DFT results

Cd-doped GaAlAs₂ (P-4m2, 1.4×10²¹ cm⁻³, 12.5% of Ga sites substituted), ordered alloy supercell, periodic charge-neutral doping, pristine r2SCAN lattice constants, SOC not included; TASK on r2SCAN geometries (remark: the same calculation in HSE06 missed its lab check); computed carrier-induced bandgap shift at matched hole density (undoped host, uniform neutralising background) 0.029 eV; optical effective mass of the undoped host with the same number of holes in a jellium background 0.507 m_e; unscreened ħω_p (undoped host, same hole concentration in jellium) 1.93 eV
Be-substituted InAlP₂ (P-4m2, 6.25% of In atoms replaced, dopant density 6.8×10²⁰ cm⁻³), ordered alloy supercell, periodic charge-neutral doping, pristine r2SCAN lattice constants, SOC not included; LAK on r2SCAN geometries (remark: the same calculation in HSE06 missed its lab check); computed carrier-induced bandgap shift at matched hole density (undoped host, uniform neutralising background) 0.024 eV; optical effective mass of the undoped host with the same number of holes in a jellium background 0.705 m_e; unscreened ħω_p (undoped host, same hole concentration in jellium) 1.15 eV
ZnTe (F-43m) at a substitutional As doping level of 5.6×10²⁰ cm⁻³ (Te-site dopant fraction x = 3.12%), neutral dopant repeated periodically, cell clamped at the dopant-free r2SCAN+rVV10 lattice, SO coupling ignored; TASK on r2SCAN geometries (remark: the same calculation in HSE06 missed its lab check); computed carrier-induced bandgap shift at matched hole density (undoped host, uniform neutralising background) 0.012 eV; optical gap widening in a charged cell of the undoped host with as many holes and a uniform negative background 0.293 eV; optical effective mass of the undoped host with the same number of holes in a jellium background 0.520 m_e; unscreened ħω_p (undoped host, same hole concentration in jellium) 1.21 eV
F-43m phase of BAs with C-for-As substitution at 3.12% of the As positions (doping level 1.1×10²¹ cm⁻³), neutral dopants in a periodic supercell, undoped r2SCAN lattice parameters, without SOC; TASK on r2SCAN geometries (remark: the same calculation in HSE06 missed its lab check); computed carrier-induced bandgap shift at matched hole density (undoped host, uniform neutralising background) 0.020 eV; optical effective mass of the undoped host with the same number of holes in a jellium background 0.312 m_e; unscreened ħω_p (undoped host, same hole concentration in jellium) 2.25 eV
AlP (F-43m) at a substitutional Sn doping level of 3.8×10²⁰ cm⁻³ (Al-site dopant fraction x = 1.56%), neutral dopants in a periodic supercell, undoped r2SCAN lattice parameters, without SOC; HSE06 on r2SCAN geometries (remark: this method missed its lab check); computed carrier-induced bandgap shift at matched electron density (undoped host, uniform neutralising background) -0.024 eV; electron optical mass in the jellium-doped pure host at equal carrier density 0.371 m_e; bare plasma energy of the jellium-doped host at the same electron density 1.19 eV
F-43m phase of InP with Hg-for-In substitution at 6.25% of the In positions (doping level 1.2×10²¹ cm⁻³), neutral dopant repeated periodically, cell clamped at the dopant-free r2SCAN+rVV10 lattice, SO coupling ignored; LAK on r2SCAN geometries (remark: the same calculation in HSE06 missed its lab check); computed carrier-induced bandgap shift at matched hole density (undoped host, uniform neutralising background) 0.018 eV; optical gap widening in a charged cell of the undoped host with as many holes and a uniform negative background 0.477 eV; optical effective mass of the undoped host with the same number of holes in a jellium background 0.581 m_e; unscreened ħω_p (undoped host, same hole concentration in jellium) 1.71 eV
Mg-substituted GaAlAs₂ (P-4m2, 3.12% of Ga atoms replaced, dopant density 3.4×10²⁰ cm⁻³), ordered alloy supercell, periodic charge-neutral doping, pristine r2SCAN lattice constants, SOC not included; TASK on r2SCAN geometries (remark: the same calculation in HSE06 missed its lab check); computed carrier-induced bandgap shift at matched hole density (undoped host, uniform neutralising background) 0.007 eV; optical effective mass of the undoped host with the same number of holes in a jellium background 0.465 m_e; unscreened ħω_p (undoped host, same hole concentration in jellium) 1.01 eV
Y-doped InGaZnO₄ (R3m, 6.25% of Zn sites, 7.7×10²⁰ cm⁻³), layered Ga/Zn ordering, periodically repeated neutral impurities, r2SCAN lattice of the pure host crystal, spin-orbit coupling not included; r²SCAN (remark: the same calculation in HSE06 missed its lab check); computed carrier-induced bandgap shift at matched electron density (undoped host, uniform neutralising background) -0.001 eV; upward shift of the absorption onset energy (pristine host, same electron density, uniform neutralising background) 1.007 eV; electron optical mass in the jellium-doped pure host at equal carrier density 0.390 m_e; bare plasma energy of the jellium-doped host at the same electron density 1.65 eV
cubic In₂O₃ (space group Ia-3) in which I replaces 1.04% of the O atoms (4.8×10²⁰ cm⁻³), neutral dopants in a periodic supercell, undoped r2SCAN lattice parameters, without SOC; LAK on r2SCAN geometries (remark: the same calculation in HSE06 missed its lab check); computed carrier-induced bandgap shift at matched electron density (undoped host, uniform neutralising background) -0.002 eV; upward shift of the absorption onset energy (pristine host, same electron density, uniform neutralising background) 0.820 eV; electron optical mass in the jellium-doped pure host at equal carrier density 0.334 m_e; bare plasma energy of the jellium-doped host at the same electron density 1.40 eV
GaP (F-43m) at a substitutional Te doping level of 7.7×10²⁰ cm⁻³ (P-site dopant fraction x = 3.12%), neutral dopants in a periodic supercell, undoped r2SCAN lattice parameters, without SOC; r²SCAN (remark: the same calculation in HSE06 missed its lab check); computed carrier-induced bandgap shift at matched electron density (undoped host, uniform neutralising background) -0.009 eV
Br_S-doped wurtzite CdS (P63mc, 2.78% of S sites, 5.5×10²⁰ cm⁻³), neutral dopant repeated periodically, cell clamped at the dopant-free r2SCAN+rVV10 lattice, SO coupling ignored; r²SCAN (remark: the same calculation in HSE06 missed its lab check); computed carrier-induced bandgap shift at matched electron density (undoped host, uniform neutralising background) -0.016 eV; upward shift of the absorption onset energy (pristine host, same electron density, uniform neutralising background) 1.077 eV; electron optical mass in the jellium-doped pure host at equal carrier density 0.375 m_e; bare plasma energy of the jellium-doped host at the same electron density 1.43 eV
Zn₂SnO₄ (P₄₁₂₂) doped with Sb on 6.25% of the Sn sites (7.7×10²⁰ cm⁻³), neutral dopants in a periodic supercell, undoped r2SCAN lattice parameters, without SOC; TASK on r2SCAN geometries (remark: the same calculation in HSE06 missed its lab check); computed carrier-induced bandgap shift at matched electron density (undoped host, uniform neutralising background) -0.028 eV; upward shift of the absorption onset energy (pristine host, same electron density, uniform neutralising background) 0.858 eV; electron optical mass in the jellium-doped pure host at equal carrier density 0.414 m_e; bare plasma energy of the jellium-doped host at the same electron density 1.60 eV
BP (F-43m) with Ge on 6.25% of the P sites (2.7×10²¹ cm⁻³), periodic array of neutral dopants, at the undoped r2SCAN lattice, no spin-orbit coupling; LAK on r2SCAN geometries (remark: the same calculation in HSE06 missed its lab check); computed carrier-induced bandgap shift at matched hole density (undoped host, uniform neutralising background) 0.041 eV; optical effective mass of the undoped host with the same number of holes in a jellium background 0.450 m_e; unscreened ħω_p (undoped host, same hole concentration in jellium) 2.86 eV
CdTe (F-43m) with P on 3.12% of the Te sites (4.5×10²⁰ cm⁻³), periodic array of neutral dopants, at the undoped r2SCAN+rVV10 lattice, no spin-orbit coupling; HSE06 on r2SCAN geometries (remark: this method missed its lab check); computed carrier-induced bandgap shift at matched hole density (undoped host, uniform neutralising background) 0.000 eV; optical gap widening in a charged cell of the undoped host with as many holes and a uniform negative background 0.265 eV; optical effective mass of the undoped host with the same number of holes in a jellium background 0.591 m_e; unscreened ħω_p (undoped host, same hole concentration in jellium) 1.03 eV
BP (F-43m) with Si on 1.56% of the P sites (6.7×10²⁰ cm⁻³), periodic array of neutral dopants, at the undoped r2SCAN lattice, no spin-orbit coupling; HSE06 on r2SCAN geometries (remark: this method missed its lab check); computed carrier-induced bandgap shift at matched hole density (undoped host, uniform neutralising background) -0.015 eV; optical effective mass of the undoped host with the same number of holes in a jellium background 0.394 m_e; unscreened ħω_p (undoped host, same hole concentration in jellium) 1.53 eV
F-43m phase of GaP with Ge-for-Ga substitution at 6.25% of the Ga positions (doping level 1.5×10²¹ cm⁻³), neutral dopants in a periodic supercell, undoped r2SCAN lattice parameters, without SOC; r²SCAN (remark: the same calculation in HSE06 missed its lab check); computed carrier-induced bandgap shift at matched electron density (undoped host, uniform neutralising background) -0.019 eV
Zn2SnO4 (P4122) with Sb on 6.25% of the Zn sites (1.5×10²¹ cm⁻³), periodic array of neutral dopants, site beside 4 O, at the undoped r2SCAN lattice, site symmetry 2, no spin-orbit coupling; HSE06 on r2SCAN geometries (remark: this method missed its lab check); computed carrier-induced bandgap shift at matched electron density (undoped host, uniform neutralising background) -0.165 eV; upward shift of the absorption onset energy (pristine host, same electron density, uniform neutralising background) 1.274 eV; electron optical mass in the jellium-doped pure host at equal carrier density 0.440 m_e; bare plasma energy of the jellium-doped host at the same electron density 2.20 eV
BAs (F-43m) with Se on 3.12% of the As sites (1.1×10²¹ cm⁻³), periodic array of neutral dopants, at the undoped r2SCAN lattice, no spin-orbit coupling; TASK on r2SCAN geometries (remark: the same calculation in HSE06 missed its lab check); computed carrier-induced bandgap shift at matched electron density (undoped host, uniform neutralising background) -0.020 eV; electron optical mass in the jellium-doped pure host at equal carrier density 0.347 m_e; bare plasma energy of the jellium-doped host at the same electron density 2.13 eV
B-doped InGaZnO₄ (R3m, 6.25% of Zn sites, 7.7×10²⁰ cm⁻³), ordered uncharged dopants of point symmetry m, crystal with separate gallium and zinc layers, r2SCAN-optimized lattice of the undoped material, spin-orbit effects ignored; r²SCAN (remark: the same calculation in HSE06 missed its lab check; another form is close in energy, and other methods may prefer it); computed carrier-induced bandgap shift at matched electron density (undoped host, uniform neutralising background) -0.001 eV; upward shift of the absorption onset energy (pristine host, same electron density, uniform neutralising background) 1.007 eV; electron optical mass in the jellium-doped pure host at equal carrier density 0.390 m_e; bare plasma energy of the jellium-doped host at the same electron density 1.65 eV
Ge-doped cubic BN (F-43m) with 3.12% of the B sites substituted (2.7×10²¹ cm⁻³), neutral dopants in a periodic supercell, undoped r2SCAN lattice parameters, without SOC; LAK on r2SCAN geometries (remark: the same calculation in HSE06 missed its lab check); computed carrier-induced bandgap shift at matched electron density (undoped host, uniform neutralising background) -0.047 eV; electron optical mass in the jellium-doped pure host at equal carrier density 0.448 m_e; bare plasma energy of the jellium-doped host at the same electron density 2.86 eV
ZnSe (F-43m) with Al on 6.25% of the Zn sites (1.4×10²¹ cm⁻³), periodic array of neutral dopants, at the undoped r2SCAN lattice, no spin-orbit coupling; LAK on r2SCAN geometries (remark: the same calculation in HSE06 missed its lab check); computed carrier-induced bandgap shift at matched electron density (undoped host, uniform neutralising background) -0.012 eV
In_Cd-doped wurtzite CdS (P63mc, 2.78% of Cd sites, 5.5×10²⁰ cm⁻³), neutral dopant repeated periodically, cell clamped at the dopant-free r2SCAN+rVV10 lattice, SO coupling ignored; r²SCAN (remark: the same calculation in HSE06 missed its lab check); computed carrier-induced bandgap shift at matched electron density (undoped host, uniform neutralising background) -0.016 eV; upward shift of the absorption onset energy (pristine host, same electron density, uniform neutralising background) 1.077 eV; electron optical mass in the jellium-doped pure host at equal carrier density 0.375 m_e; bare plasma energy of the jellium-doped host at the same electron density 1.43 eV
Zn₂SnO₄ (P₄₁₂₂) doped with Si on 3.12% of the Zn sites (7.7×10²⁰ cm⁻³), r2SCAN cell dimensions of the dopant-free crystal, periodic neutral dopants on 4-coordinate sites with O ligands, local point group 2, spin-orbit effects excluded; TASK on r2SCAN geometries (remark: the same calculation in HSE06 missed its lab check; another form is close in energy, and other methods may prefer it); computed carrier-induced bandgap shift at matched electron density (undoped host, uniform neutralising background) -0.054 eV; upward shift of the absorption onset energy (pristine host, same electron density, uniform neutralising background) 1.244 eV; electron optical mass in the jellium-doped pure host at equal carrier density 0.482 m_e; bare plasma energy of the jellium-doped host at the same electron density 2.10 eV
ZnTe (F-43m) at a substitutional I doping level of 5.6×10²⁰ cm⁻³ (Te-site dopant fraction x = 3.12%), neutral dopant repeated periodically, cell clamped at the dopant-free r2SCAN+rVV10 lattice, SO coupling ignored; r²SCAN (remark: the same calculation in HSE06 missed its lab check); computed carrier-induced bandgap shift at matched electron density (undoped host, uniform neutralising background) -0.008 eV